1. Ga5 Rh1 U1 (P4/mmm), uniaxially strained by +0.8% along [100]: DFT-PBEsol volume 17.4 Å³ per atom